First-principles data

Ru(CO)2 adsorbed on Ru(0001) precovered with 7.9 CO per nm² (1.02 nm² cell) was studied in r²SCAN+rVV10//rev-vdW-DF2 (remark: the same calculation in rev-vdW-DF2 missed its lab check on clean surfaces; an adsorbed state may be short-lived), where its formation energy (against Ru(s), CH4(g), H2O(g) and H2(g)) equals 4.28 eV and its change in adsorption energy from the clean surface (positive if weaker) equals 1.25 eV.